Calculated properties

BuPO3H2 adsorbed on Ru(0001), with a full layer of H in fcc hollows, not dissociated, surface concentration 0.63E14 cm-2
functional: r²SCAN+rVV10
shortest bond from adsorbate O to surface Ru: 2.77 Å
largest Δd(P-O) on adsorption: -0.014 Å